Calculated properties

initially bare Si(100), with buckled dimers (p(2×2)), after adsorbing 3.4 F per nm², removal of one surface atom as SiF2(g), 1.18 nm² cell
functional: rev-vdW-DF2//r²SCAN+rVV10
remark: not checked against measurements; an upper bound
minimum removal energy over the sites sampled, any ligands coming from the surface: 4.08 eV

F/Cu(111) with 6.1 F atoms nm⁻² adsorbed on the originally clean surface, removal of one surface atom as Cu(g), 0.66 nm^2 surface supercell
functional: RPBE//r²SCAN+rVV10
remark: not checked against measurements; an upper bound
minimum removal energy over the sites sampled, any ligands coming from the surface: 3.16 eV